Simulation summary

1. CuAl2 in I4/mcm, #140, substrate-free layer, 3.11 nm thick, parallel to the (110) plane, 29 atomic planes, both surfaces truncated at the Al plane 1.35 Å above the next Al plane, ordered array of 4.9 F adatoms per nm² on the upper surface, current in the [001] direction at 300 K, site-projected within atomic spheres: r2SCAN layer-resolved ballistic conductance fraction (layer 24 from the top, Al plane) 1.7 %, layer-resolved ballistic conductance fraction (layer 25 from the top, Al plane) 3.3 %, layer-resolved ballistic conductance fraction (layer 26 from the top, Al plane) 1.4 %, layer-resolved ballistic conductance fraction (layer 27 from the top, Cu plane) 7.9 %, layer-resolved ballistic conductance fraction (layer 28 from the top, Al plane) 1.4 %, layer-resolved ballistic conductance fraction (layer 29 from the top, Al plane) 3.3 %
2. Pd2Al3 in P-3m1, #164, freestanding [10-10]-oriented nanowire, 0.74 nm in diameter,, periodic Al12Pd8 cell of 20 atoms, current parallel to the wire at 300 K, weighted by atomic-sphere projections: r2SCAN (remark: partly reconstructed from the ideal cut; a lower structure may have been missed) relative contribution of under-coordinated atoms to the ballistic conductance 83.0 %
3. Al3Hf in I4/mmm, free-standing 1.16 nm thick (101) film, D022 structure, 13 atomic layers, both faces Al-terminated and cut 0.90 Å above the next Al layer, 300 K, current along [010], by projection on atomic spheres: r2SCAN (remark: partly reconstructed from the ideal cut) layer-resolved ballistic conductance fraction (layer 7 from the top, Hf plane) 21.9 %
4. NbSi2 in P6222, free-standing 0.43 nm thick (10-11) film, 11 atomic layers, both faces Si-terminated and cut 0.67 Å above the next Si layer, 300 K, current along [1-210], by projection on atomic spheres: r2SCAN (remark: the relaxation wasn't fully converged; magnetic here, unlike the bulk, perhaps spuriously; functionals differ widely on its moments; very sensitive to the Fermi level) layer-resolved ballistic conductance fraction (layer 7 from the top, Nb plane) 26.8 %, layer-resolved ballistic conductance fraction (layer 8 from the top, Si plane) 2.5 %, layer-resolved ballistic conductance fraction (layer 9 from the top, Si plane) 4.0 %, layer-resolved ballistic conductance fraction (layer 10 from the top, Si plane) 4.0 %, layer-resolved ballistic conductance fraction (layer 11 from the top, Si plane) 3.4 %
5. ScAl in Pm-3m, #221, substrate-free layer, 1.18 nm thick, parallel to the (100) plane, conduction along [010] at 300 K, decomposed by atomic-sphere projection, 7 layers of atoms, each face ending in aluminum: r2SCAN layer-resolved ballistic conductance fraction (layer 1 from the top, Al plane) 4.8 %, layer-resolved ballistic conductance fraction (layer 2 from the top, Sc plane) 27.9 %, layer-resolved ballistic conductance fraction (layer 3 from the top, Al plane) 3.5 %, layer-resolved ballistic conductance fraction (layer 4 from the top, Sc plane) 27.6 %
6. MoP in P-6m2, free-standing 1.11 nm thick (0001) film, 7 atomic layers, both faces Mo-terminated, with 5.5 Cl atoms/nm² adsorbed in an ordered layer on the top face, 300 K, current along [11-20], by projection on atomic spheres: r2SCAN (remark: the adsorbed atoms are so close that they probably repel and overlap) ballistic conductance projected onto the Cl adsorbate, normalized to the total 1.2 %, layer-resolved ballistic conductance fraction (layer 1 from the top, Mo plane) 30.3 %, layer-resolved ballistic conductance fraction (layer 2 from the top, P plane) 0.9 %, layer-resolved ballistic conductance fraction (layer 3 from the top, Mo plane) 22.0 %, layer-resolved ballistic conductance fraction (layer 4 from the top, P plane) 0.9 %, layer-resolved ballistic conductance fraction (layer 5 from the top, Mo plane) 22.8 %
7. Al3Ti in I4/mmm, free-standing 2.88 nm thick (101) film, D022 structure, 33 atomic layers, both faces Al-terminated and cut 0.87 Å above the next Al layer, 300 K, current along [010], by projection on atomic spheres: r2SCAN layer-resolved ballistic conductance fraction (layer 1 from the top, Al plane) 1.2 %, layer-resolved ballistic conductance fraction (layer 2 from the top, Al plane) 0.5 %, layer-resolved ballistic conductance fraction (layer 3 from the top, Ti plane) 11.4 %, layer-resolved ballistic conductance fraction (layer 4 from the top, Al plane) 0.6 %, layer-resolved ballistic conductance fraction (layer 5 from the top, Al plane) 0.5 %, layer-resolved ballistic conductance fraction (layer 6 from the top, Al plane) 0.4 %
8. Pt2Al3 in P-3m1, #164, substrate-free layer, 3.11 nm thick, parallel to the (0001) plane, 30 atomic planes, both surfaces ending in Al 0.97 Å above the adjacent Pt plane as cut, current in the [11-20] direction at 300 K, from atomic-sphere projections: r2SCAN layer-resolved ballistic conductance fraction (layer 7 from the top, Pt plane) 6.8 %, layer-resolved ballistic conductance fraction (layer 8 from the top, Al plane) 1.2 %, layer-resolved ballistic conductance fraction (layer 9 from the top, Pt plane) 6.9 %, layer-resolved ballistic conductance fraction (layer 10 from the top, Al plane) 1.1 %, layer-resolved ballistic conductance fraction (layer 11 from the top, Al plane) 1.0 %, layer-resolved ballistic conductance fraction (layer 12 from the top, Pt plane) 6.8 %
9. PtSi in Pnma, free-standing 1.68 nm thick (100) film, 24 atomic layers, both faces Si-terminated and cut 0.96 Å above the next Pt layer, 300 K, current along [010], by projection on atomic spheres: r2SCAN layer-resolved ballistic conductance fraction (layer 7 from the top, Pt plane) 5.2 %, layer-resolved ballistic conductance fraction (layer 8 from the top, Si plane) 1.6 %, layer-resolved ballistic conductance fraction (layer 9 from the top, Si plane) 1.6 %, layer-resolved ballistic conductance fraction (layer 10 from the top, Pt plane) 5.5 %, layer-resolved ballistic conductance fraction (layer 11 from the top, Pt plane) 5.3 %, layer-resolved ballistic conductance fraction (layer 12 from the top, Si plane) 1.4 %